DFT results

At the GGA-PBEsol level, a neutral Mg-site vacancy (site 1 of 3) in Mg3Cd2Zn3S8 (Pm) (cell size N_atoms = 32) (remark: doubtful: the moment doesn't fit the electron count, so bands are partly filled on this k-mesh) shows a net spin moment of the cell of 1.587 μB and a largest spin moment on one atom of 0.278 μB.
At the r²SCAN level, neutral Pd on the In site in Ti2Pd2InSb (Fdd2) (cell size N_atoms = 24) (remark: doubtful: the moment doesn't fit the electron count, so bands are partly filled on this k-mesh) shows a net spin moment of the cell of 0.670 μB and a largest spin moment on one atom of 0.233 μB.
At the HSEsol level, Ni substituting for Cu in Ti4Cu2O (Fd-3m) (1 in 8) shows a net spin moment of the cell of 9.852 μB and a largest spin moment on one atom of 0.465 μB.
According to vdW-DF2, Nb substituting for Li in ferroelectric LiTaO3 (R3c) (1 in 8) has a net spin moment of the cell of 1.997 μB and a largest spin moment on one atom of 1.027 μB.
At the GGA-PBEsol level, substitutional Mn on the Nb site in fergusonite LuNbO4 (x_Mn = 25%) shows a net spin moment of the cell of 2 μB and a largest spin moment on one atom of 1.500 μB.
According to r²SCAN, substitutional Hf on the Bi site in BiBO3 (P21/c) (substitution level 1/8) has a net spin moment of the cell of 1 μB and a largest spin moment on one atom of 0.210 μB.
According to DFT-LDA, substitutional O on the F site (site 3 of 3) in Ge2ZrF8 (C2/m) (substitution level 1/32) has a net spin moment of the cell of 1 μB and a largest spin moment on one atom of 0.694 μB.
According to r²SCAN, substitutional Ag on the Pb site (7-fold site) in Pb3Zr2TiO9 (Cm) (substitution level 1/9) has a net spin moment of the cell of 1 μB and a largest spin moment on one atom of 0.323 μB.
At the r²SCAN level, Be substituting for Ga in α-Ga2O3 (R-3c) (1 in 16) shows a net spin moment of the cell of 1 μB and a largest spin moment on one atom of 0.197 μB.
According to DFT-LDA, As substituting for S (site 3 of 4) in RbNbS3 (Cm) (1 in 18) has a net spin moment of the cell of 1 μB and a largest spin moment on one atom of 0.474 μB.
At the DFT-LDA level, Ge substituting for Ga (site 1 of 2) in Sc3GaO6 (R-3) (1 in 4) (remark: doubtful) shows a net spin moment of the cell of 0.000 μB and a largest spin moment on one atom of 0.000 μB.
At the GGA-PBEsol level, substitutional Cd on the Ga site (site 1 of 2) in ScIn2Ga2N5 (R3m) (substitution level 1/6) (remark: doubtful: the moment doesn't fit the electron count, so bands are partly filled on this k-mesh) shows a net spin moment of the cell of 0.673 μB and a largest spin moment on one atom of 0.188 μB.
At the N12 level, a neutral P vacancy (site 1 of 2) in Cd2P2O7 (P-1) (44-atom cell) shows a net spin moment of the cell of 1.002 μB and a largest spin moment on one atom of 0.360 μB.
According to MS0, W substituting for V in ScAgV2O7 (C2) (1 in 6) has a net spin moment of the cell of 0.998 μB and a largest spin moment on one atom of 0.914 μB.
At the r2SCAN+rVV10 level, a neutral Br-site vacancy (next to 1 Br) in Cs2AuBr7 (I4/mmm) (cell size N_atoms = 30) shows a net spin moment of the cell of 1 μB and a largest spin moment on one atom of 0.302 μB.
At the r2SCAN+D3(BJ) level, substitutional Si on the N site (next to 4 In and 2 Sc) in YSc2In3N6 (Pmmm) (substitution level 1/24) shows a net spin moment of the cell of 1 μB and a largest spin moment on one atom of 0.265 μB.
According to r2SCAN+rVV10, substitutional Ti on the Al site in Ga3AlP3Sb (Amm2) (substitution level 1/4) has a net spin moment of the cell of 1 μB and a largest spin moment on one atom of 0.745 μB.
At the r²SCAN level, V substituting for Ge in diamond-cubic Ge (Fd-3m) (1 in 54) (remark: doubtful: the moment doesn't fit the electron count, so bands are partly filled on this k-mesh) shows a net spin moment of the cell of 2.575 μB and a largest spin moment on one atom of 2.040 μB.
At the GGA-PBEsol level, a neutral Cs-site vacancy in CsHg2InTe4 (I222) (cell size N_atoms = 32) (remark: doubtful) shows a net spin moment of the cell of 0.003 μB and a largest spin moment on one atom of 0.000 μB.
According to GGA-PBEsol, substitutional As on the Se site in MgCd2SSe2 (Imm2) (substitution level 1/10) (remark: doubtful: the moment doesn't fit the electron count, so bands are partly filled on this k-mesh) has a net spin moment of the cell of 0.780 μB and a largest spin moment on one atom of 0.224 μB.
According to PBEsol+D3, substitutional H on the O site (2-fold site) in Ba3CaGe2O8 (P-3m1) (substitution level 1/16) has a net spin moment of the cell of 1 μB and a largest spin moment on one atom of 0.325 μB.
At the r²SCAN level, substitutional Y on the Cr site in C40 CrSi2 (P6222) (x_Y = 11.1%) shows a net spin moment of the cell of 1.034 μB and a largest spin moment on one atom of 0.262 μB.
According to GGA-PBEsol, a neutral Hf-site vacancy in La2HfO5 (Cmcm) (cell size N_atoms = 48) has a net spin moment of the cell of 4 μB and a largest spin moment on one atom of 0.701 μB.
According to rVV10, a neutral C vacancy in AgNCO (P21/m) (32-atom cell) (remark: doubtful: it relaxed to a cell whose proportions differ from the given one's by over 8%) has a net spin moment of the cell of 2 μB and a largest spin moment on one atom of 0.451 μB.